Calculations on the band of the symmetric N-C stretch of CH3 bonded to N (3 modes per cell) at the reacting site after the step Zn-O-H* + Hf(NMe2)4 → Zn-O-Hf(NMe2)3* + HNMe2 (earlier: ZnMe2 binds at O-H and loses Me as CH4, then H2O replaces the grafted group's Me with OH, releasing CH4) on hydroxylated (101) face of α-cristobalite SiO2 with 4.9 OH nm⁻² present as single silanols (cell area 1.6 nm²) with r²SCAN+rVV10 (remark: not checked against measurements; the product may have lower forms) yield a per-cell infrared absorption intensity for light polarized normal to the surface of 35 km/mol.